Calculated properties

r²SCAN gives Au4In3Sb in Pmm2 a density of states within about 0.4 eV of the Fermi energy of 0.322 states/eV per atom. r²SCAN predicts that HfTa3 in P4/mmm has a density of states within about 0.4 eV of the Fermi energy of 1.415 states/eV per atom, a shear modulus (VRH average) of 51.55 GPa, a Hill-averaged Young's modulus of 140.5 GPa, a ΔE_mix vs. Im-3m Ta and Im-3m Hf of 71.49 meV/atom, a Poisson's ratio from the Hill-averaged bulk and shear moduli of 0.363 and a polycrystalline longitudinal sound velocity of 3.891 km s⁻¹. r2SCAN+SOC gives CaZn2Ga3 in P6/mmm a density of states within about 0.4 eV of the Fermi energy of 0.313 states/eV per atom. vdW-DF gives Ti4Nb3C3N4 in I4mm a density of states within about 0.4 eV of the Fermi energy of 0.413 states/eV per atom. SG4 gives Sb on the Si site (site 1 of 2) in Hf5Si4 in P41212 (1 out of 16) a density of states within about 0.4 eV of the Fermi energy of 0.494 states/eV per atom. r2SCAN+rVV10 gives a neutral Sb vacancy (7-fold site) in La3ZrSb5 in P63/mcm (supercell of 36 atoms) a density of states within about 0.4 eV of the Fermi energy of 0.293 states/eV per atom. HSE gives Pd5Au2Al in I4/mmm a density of states within about 0.4 eV of the Fermi energy of 0.440 states/eV per atom. HSE gives Ta on the vanadium site in HfTiV2Ge2 in I4mm (1 out of 10) a density of states within about 0.4 eV of the Fermi energy of 0.406 states/eV per atom.